Crystal & Symmetry & Method & Colour parameter L* & a* & b* & CIELAB chroma C* \\
\hline
Au15In2Sr2 & R-3m, rhombohedral & r2SCAN & 83 & 4 & 10 & 11 \\
WMo2 & C2/m & r2SCAN & 80 & 1 & -1 & 1 \\
Ga3Pt4Sr2Zn & P-4m2, tetragonal & r2SCAN & 82 & -2 & 8 & 8 \\
LaAu2Ga2 & I4/mmm & r2SCAN & 80 & -5 & 12 & 13 \\
S2SnTi & P6_3/mmc, hexagonal & r2SCAN & 76 & -5 & 7 & 8 \\
AsCuSe2 & Cm, monoclinic & r²SCAN+rVV10 & 67 & 2 & -3 & 3 \\
Sc2OsTl & P4/mmm & r2SCAN & 78 & 1 & 5 & 5 \\
Ba2Rh4BiSb3 & P-4m2 & r2SCAN & 74 & -2 & 12 & 12 \\
La4Pt7 & C222, orthorhombic & r2SCAN & 71 & -2 & -1 & 2 \\
BiCuTi & Pmma, orthorhombic & r²SCAN+rVV10 & 76 & 2 & -1 & 2 \\
CoMnMo & Imma, orthorhombic & r2SCAN & 83 & -2 & 0.00 & 2 \\
GdCu5 & F-43m & r2SCAN & 80 & 4 & 1 & 4 \\
HfRhIrSn & F-43m & r2SCAN & 70 & 2 & -3 & 4 \\
BaRh4Bi12 & Im-3 & r²SCAN+rVV10 & 82 & -1 & 2 & 2 \\
CaGaPd4Sc2 & R-3m, rhombohedral & r2SCAN & 71 & -2 & 6 & 7 \\
Hf6InSn & P4/mmm, tetragonal & r2SCAN & 78 & 5 & 3 & 6 \\
Cu2LaZn & R3m, rhombohedral & r2SCAN & 82 & 4 & 7 & 8 \\
CoIrPt & I4mm, tetragonal & r2SCAN & 88 & 1 & 0.00 & 1 \\
GeLi & I4_1/amd, tetragonal & r2SCAN & 79 & 2 & -3 & 3 \\
InMg3Zn & C2/m, monoclinic & r2SCAN & 95 & 0.00 & 0.00 & 0.00 \\
CaSnZn & P6_3/mmc, hexagonal & r2SCAN & 82 & -1 & 11 & 11 \\
Ca2PdZn4Ge3 & P-4m2 & r2SCAN & 75 & 0.00 & -4 & 4 \\
AsCu2O4 & I4_1/amd, tetragonal & r²SCAN+U & 43 & -2 & -2 & 3 \\
AuGa2Mg8 & C2/m, monoclinic & r2SCAN & 90 & -1 & -1 & 1 \\
As4NiPd2 & C2/m, monoclinic & r2SCAN & 83 & 1 & 4 & 4 \\
InIr2Y2 & C2/c, monoclinic & r2SCAN & 75 & 0.00 & 1 & 1 \\
Ag3Zr & Pmmn, orthorhombic & r2SCAN & 78 & 0.00 & 8 & 8 \\
BPt2Rh4Y2 & I4/mmm, tetragonal & r2SCAN & 79 & -4 & 0.00 & 4 \\
Ir2PtGe4 & C2/m & r2SCAN & 75 & -2 & 4 & 4 \\
AgBiO(AsO4) & C2/c & r2SCAN & 40 & 2 & -4 & 4 \\
GeS4Y6 & Cmcm, orthorhombic & r2SCAN & 71 & 8 & 3 & 9 \\
InLa2 & Cmcm, orthorhombic & r2SCAN & 84 & 0.00 & 2 & 2 \\